crystal, symmetry, system, theory, remark, substitutional energy [eV]
NiRb₂As₂, "C2/c, no. 15", "Au substitutional on Ni (Au_Ni), site fraction 1/6", r2SCAN, -, 0.59
Ti₂ZrBa₃O₉, "Amm2, no. 38", "S substitutional on O (S_O) (next to 1 Ti), site fraction 1/18", PBEsol, -, 3.43
β-selenium(IV) oxide, -, "Ir substitutional on Se (Ir_Se) (site 2 of 2), site fraction 1/8", SevenNet-0 (machine-learned potential), doubtful: it includes the strain energy of another functional's geometry, 2.27
MgZn5S4Se2, Cm, "Ga substituting for Zn (site 4 of 5), 1 in 10", HSE06, doubtful: it includes the strain energy of another functional's geometry, 1.85
Si₆Ge₅Sn, "Pm, no. 6", "Al substitutional on Si (Al_Si) (site 4 of 6), site fraction 1/24", r2SCAN+SOC, doubtful: it includes the strain energy of another functional's geometry, 0.55
sodium hexafluorostannate, "P3̄1m, no. 162", "Mg substitutional on Na (Mg_Na), site fraction 1/6", PBEsol, -, 0.16
PbSe2, I4/mcm, "P substituting for Se, 1 in 16", vdW-DF3-opt2, doubtful, 0.86
Al₃InSc₂N₆, "P3̄m1, no. 164", "Si substitutional on Al (Si_Al) (site 2 of 2), site fraction 1/12", vdW-DF-cx, doubtful: it includes the strain energy of another functional's geometry, 1.87